Computed values

With HSE, we obtain for a (11-20)-oriented surface of Ac$_{2}$S$_{2}$Te (space group P-3m1, trigonal) (film thickness 9.7 Å) a theoretical VBM–CBM gap of 2.74 eV.
Calculations on a (10-11) film of PtAg (~9 Å thick ({20-21} of the parent hexagonal lattice), outermost Ag replaced by Zn) with GGA-PBEsol yield a D(E) averaged from about 0.2 eV below to about 0.2 eV above E$_{F}$ of 0.769 states/eV per atom.